Calculated properties

DFT (r2SCAN) gives stannite-type copper zinc germanium selenide (-2.4% [100] uniaxial strain) an energy relative to the unstrained cell of 1.979 meV/atom and a uniaxial stress, positive in tension of -1.189 GPa.
r2SCAN+rVV10 gives SrPb3S4 (space group R-3m) (+0.5% [1-100] uniaxial strain) an energy relative to the unstrained cell of 0.135 meV/atom and a uniaxial stress, positive in tension of 0.327 GPa.
r2SCAN+D3(BJ) predicts that tungstenite (tungsten disulfide) (space group P6_3/mmc) (sheared by +1.12% between the [11-20] and [0001] axes) has an energy relative to the unstrained cell of 0.119 meV/atom and a shear stress of 0.189 GPa.
PET-OMat-S (machine-learned potential) gives Cr3Si (space group Pm-3n) (-3.6% biaxial strain in the (110) plane, other dimensions held) an energy relative to the unstrained cell of 60.58 meV/atom and a mean in-plane stress, positive in tension of -25.67 GPa.
DFT (r2SCAN) predicts that CdAlGaSe3Te (space group P1) (biaxial ε∥ = -1.5%, (100) plane) has an energy relative to the unstrained cell of 2.868 meV/atom and a mean in-plane stress, positive in tension of -1.110 GPa.
r2SCAN+D3(BJ)-ATM predicts that anatase (titanium dioxide) (sheared by +4.5% between the [001] and [100] axes) has an energy relative to the unstrained cell of 3.600 meV/atom and a shear stress of 2.267 GPa.
vdW-DF-C09 predicts that 15R-silicon carbide (biaxial ε∥ = +0.8%, (11-20) plane) has an energy relative to the unstrained cell of 2.297 meV/atom and a mean in-plane stress, positive in tension of 4.278 GPa.
PET-OMat-S (machine-learned potential) gives Mg2OS (space group Pmmn) (biaxially strained by +1.6% in the (001) plane, cell otherwise fixed) an energy relative to the unstrained cell of 5.008 meV/atom and a mean in-plane stress, positive in tension of 3.386 GPa.
PET-OMat-S+D3(BJ) (machine-learned potential) gives In4Se5S (space group Cm) (+1.2% uniaxial strain along [010]) an energy relative to the unstrained cell of 0.881 meV/atom and a uniaxial stress, positive in tension of 0.947 GPa.
MS2 predicts that InAlPAs (space group R3m) (-1% biaxial strain in the (0001) plane) has an energy relative to the unstrained cell of 2.485 meV/atom and a mean in-plane stress, positive in tension of -1.659 GPa.
MACE-MPA-0+D3(BJ) (machine-learned potential) predicts that Sb2Se2Te (space group R-3m) (sheared by +3% between the [11-20] and [0001] axes) has an energy relative to the unstrained cell of 1.959 meV/atom and a shear stress of 0.740 GPa.
DFT (r2SCAN) gives Li2GeSe2Te (space group Imm2) (-1.5% biaxial strain in the (001) plane) an energy relative to the unstrained cell of 1.716 meV/atom and a mean in-plane stress, positive in tension of -0.719 GPa.